DFT results

| Crystal | Space group | Theory | Volume per atom [Å³/atom] |
|---|---|---|---|
| Rb2InCrF6 (rubidium indium chromium fluoride) | Fm-3m, #225 | PBE+U | 19 |
| KTlF4 | I4/mcm | SevenNet-0 (machine-learned potential) | 17 |